Calculated properties

crystal; system; method; remark; result
[Nb(C6H6O7)(OH)3](aq); "distorted octahedral, singlet, ligand bound by 1 alcohol O and 2 carboxyl O, protonated at carboxyl O ×2; ligand, in any protonation state: citrate"; ωB97M-V/SMD//B3LYP-D4 with no outer waters; -; "E(HOMO) -10.204 eV; energy of the lowest unoccupied molecular orbital (which may be diffuse) 0.336 eV; implicit-solvent free energy of solvation -155.1 kJ/mol; dipole moment μ 9.02 D"
[Cu(C5HF6O2)(H2O)2](aq); "distorted tetrahedral, singlet, ligand bound by 2 carbonyl O; ligand, in any protonation state: hexafluoroacetylacetonate"; ωB97M-V/SMD//B3LYP-D4 with no outer waters; -; "E(HOMO) -8.230 eV; energy of the lowest unoccupied molecular orbital (which may be diffuse) -0.005 eV; implicit-solvent free energy of solvation -64.1 kJ/mol; dipole moment μ 7.78 D"
aqueous [AsCl4]⁻; distorted seesaw, singlet; ωB97M-V/SMD//B3LYP-D4 with no outer waters; -; "E(HOMO) -8.857 eV; energy of the lowest unoccupied molecular orbital (which may be diffuse) 0.314 eV; implicit-solvent free energy of solvation -189.2 kJ/mol; dipole moment about the center of mass 0.71 D"
aqueous [Pd(NH2OH)(OH)(H2O)2]⁺ ion; "square planar, singlet, ligand bound by 1 amine N, protonated at O on N; ligand, in any protonation state: hydroxylamine"; ωB97M-V/SMD//B3LYP-D4 with no outer waters; -; "E(HOMO) -10.053 eV; energy of the lowest unoccupied molecular orbital (which may be diffuse) -0.022 eV; implicit-solvent free energy of solvation -332.6 kJ/mol; dipole moment about the center of mass 10.34 D"
Cr(NH3)3(OH)(H2O)2²⁺ (aq); octahedral, quartet; ωB97M-V/SMD//B3LYP-D4 with no outer waters; -; "E(HOMO) -10.009 eV; energy of the lowest unoccupied molecular orbital (which may be diffuse) 0.417 eV; implicit-solvent free energy of solvation -917.2 kJ/mol; dipole moment about the center of mass 9.02 D"
aqueous [Ag(C2H3N3)(H2O)2]⁺ ion; "distorted T-shaped, singlet, ligand bound by 1 ring N, protonated at ring N; ligand, in any protonation state: 1,2,4-triazole"; ωB97M-V/SMD//B3LYP-D4 with no outer waters; -; "E(HOMO) -9.915 eV; energy of the lowest unoccupied molecular orbital (which may be diffuse) 0.426 eV; implicit-solvent free energy of solvation -278.5 kJ/mol; dipole moment about the center of mass 5.98 D"
aqueous [MoF5(OH)]²⁻; octahedral, triplet; ωB97M-V/SMD//B3LYP-D4 with no outer waters; -; "E(HOMO) -7.776 eV; energy of the lowest unoccupied molecular orbital (which may be diffuse) 0.363 eV; implicit-solvent free energy of solvation -854.2 kJ/mol; dipole moment about the center of mass 3.27 D"
aqueous [TiF2(H2O)4]⁺ ion; octahedral, doublet; ωB97M-V/SMD//B3LYP-D4 with no outer waters; -; "E(HOMO) -8.873 eV; energy of the lowest unoccupied molecular orbital (which may be diffuse) 0.422 eV; implicit-solvent free energy of solvation -380.1 kJ/mol; dipole moment about the center of mass 1.86 D"
aqueous [Pb(C5H7O2)(H2O)3]⁺ ion; "roughly square pyramidal, singlet, ligand bound by 2 carbonyl O; ligand, in any protonation state: acetylacetonate"; ωB97M-V/SMD//B3LYP-D4 with no outer waters; -; "E(HOMO) -8.874 eV; energy of the lowest unoccupied molecular orbital (which may be diffuse) 0.635 eV; implicit-solvent free energy of solvation -287.1 kJ/mol; dipole moment about the center of mass 2.67 D"
[Ta(C2F3O2)(OH)4(H2O)](aq); "distorted octahedral, singlet, ligand bound by 1 carboxyl O; ligand, in any protonation state: trifluoroacetate"; ωB97M-V/SMD//B3LYP-D4 with no outer waters; -; "E(HOMO) -11.120 eV; energy of the lowest unoccupied molecular orbital (which may be diffuse) 0.671 eV; implicit-solvent free energy of solvation -104.5 kJ/mol; dipole moment μ 6.89 D"
[Ag(NO3)(H2O)3](aq); "distorted tetrahedral, singlet, ligand bound by 1 O; ligand, in any protonation state: nitrate"; ωB97M-V/SMD//B3LYP-D4 with no outer waters; -; "E(HOMO) -9.850 eV; energy of the lowest unoccupied molecular orbital (which may be diffuse) 0.309 eV; implicit-solvent free energy of solvation -146.2 kJ/mol; dipole moment μ 17.10 D"
aqueous [TiCl3(H2O)3]⁺ ion; octahedral, singlet; ωB97M-V/SMD//B3LYP-D4 with no outer waters; -; "E(HOMO) -11.079 eV; energy of the lowest unoccupied molecular orbital (which may be diffuse) -1.741 eV; implicit-solvent free energy of solvation -384.5 kJ/mol; dipole moment about the center of mass 18.20 D"
Ru(OH)(H2O)5²⁺ (aq); octahedral, doublet; ωB97M-V/SMD//B3LYP-D4 with no outer waters; -; "E(HOMO) -9.672 eV; energy of the lowest unoccupied molecular orbital (which may be diffuse) -0.816 eV; implicit-solvent free energy of solvation -991.3 kJ/mol; dipole moment about the center of mass 8.97 D"
[AsO2(OH)2]⁻(aq); tetrahedral, singlet; ωB97M-V/SMD//B3LYP-D4 with no outer waters; -; "E(HOMO) -10.244 eV; energy of the lowest unoccupied molecular orbital (which may be diffuse) 0.754 eV; implicit-solvent free energy of solvation -327.8 kJ/mol; dipole moment about the center of mass 7.17 D"
aqueous [Ga(C5H5N)(H2O)5]³⁺; "octahedral, singlet, ligand bound by 1 ring N; ligand, in any protonation state: pyridine"; ωB97M-V/SMD//B3LYP-D4 with no outer waters; -; "E(HOMO) -10.341 eV; energy of the lowest unoccupied molecular orbital (which may be diffuse) 0.127 eV; implicit-solvent free energy of solvation -1814.0 kJ/mol; dipole moment about the center of mass 14.64 D"
aqueous [Co(C5H7O2)(H2O)4]²⁺; "octahedral, quintet, ligand bound by 2 carbonyl O; ligand, in any protonation state: acetylacetonate"; ωB97M-V/SMD//B3LYP-D4 with no outer waters; a ligand is largely a radical, so the oxidation state is only formal; "E(HOMO) -10.400 eV; energy of the lowest unoccupied molecular orbital (which may be diffuse) -2.742 eV; implicit-solvent free energy of solvation -807.2 kJ/mol; dipole moment about the center of mass 4.63 D"
[WO(HO2)(O2)2(H2O)]⁻(aq); "distorted pentagonal bipyramidal, singlet, ligand bound by 5 O, protonated at O; ligand, in any protonation state: peroxide"; ωB97M-V/SMD//B3LYP-D4 with no outer waters; a structure keeps a stray imaginary mode; "E(HOMO) -9.607 eV; energy of the lowest unoccupied molecular orbital (which may be diffuse) 0.929 eV; implicit-solvent free energy of solvation -301.9 kJ/mol; dipole moment about the center of mass 7.79 D"
[MoO2(C2H3O3)(OH)(H2O)](aq); "distorted octahedral, singlet, ligand bound by 1 alcohol OH and 1 carboxyl O, protonated at coordinated alcohol O; ligand, in any protonation state: glycolate"; ωB97M-V/SMD//B3LYP-D4 with no outer waters; -; "E(HOMO) -10.711 eV; energy of the lowest unoccupied molecular orbital (which may be diffuse) -0.143 eV; implicit-solvent free energy of solvation -179.2 kJ/mol; dipole moment μ 14.86 D"
Ba(NH3)(H2O)8²⁺ (aq); capped square antiprismatic, singlet; ωB97M-V/SMD//B3LYP-D4 with no outer waters; -; "E(HOMO) -10.840 eV; energy of the lowest unoccupied molecular orbital (which may be diffuse) 0.206 eV; implicit-solvent free energy of solvation -771.0 kJ/mol; dipole moment about the center of mass 8.27 D"
C10H16N2O8 in water; "singlet, protonated at amine N ×2 and carboxyl O ×2; ligand, in any protonation state: ethylenediaminetetraacetate"; ωB97M-V/SMD//B3LYP-D4 with no outer waters; -; "E(HOMO) -10.020 eV; energy of the lowest unoccupied molecular orbital (which may be diffuse) 0.811 eV; implicit-solvent free energy of solvation -289.6 kJ/mol; dipole moment μ 15.64 D"
[Mg(C2H6O7P2)(H2O)4](aq); "octahedral, singlet, ligand bound by 2 phosphoryl O, protonated at alcohol O and phosphoryl O ×2; ligand, in any protonation state: 1-hydroxyethane-1,1-diphosphonate"; ωB97M-V/SMD//B3LYP-D4 with no outer waters; -; "E(HOMO) -9.772 eV; energy of the lowest unoccupied molecular orbital (which may be diffuse) 0.474 eV; implicit-solvent free energy of solvation -304.3 kJ/mol; dipole moment μ 24.21 D"
Al(C3H7NO2)(OH)(H2O)4²⁺ (aq); "octahedral, singlet, ligand bound by 1 carboxyl O, protonated at amine N; ligand, in any protonation state: L-alaninate"; ωB97M-V/SMD//B3LYP-D4 with no outer waters; -; "E(HOMO) -10.789 eV; energy of the lowest unoccupied molecular orbital (which may be diffuse) 0.371 eV; implicit-solvent free energy of solvation -897.8 kJ/mol; dipole moment about the center of mass 14.17 D"
Ga(NH3)2(OH)(H2O)3²⁺ (aq); octahedral, singlet; ωB97M-V/SMD//B3LYP-D4 with no outer waters; -; "E(HOMO) -10.951 eV; energy of the lowest unoccupied molecular orbital (which may be diffuse) 0.249 eV; implicit-solvent free energy of solvation -955.3 kJ/mol; dipole moment about the center of mass 10.46 D"
[Nb(C4H4O6)(OH)3(H2O)](aq); "distorted octahedral, singlet, ligand bound by 1 alcohol O and 1 carboxyl O, protonated at alcohol O and carboxyl O; ligand, in any protonation state: L-tartrate"; ωB97M-V/SMD//B3LYP-D4 with no outer waters; -; "E(HOMO) -10.226 eV; energy of the lowest unoccupied molecular orbital (which may be diffuse) 0.442 eV; implicit-solvent free energy of solvation -180.4 kJ/mol; dipole moment μ 10.83 D"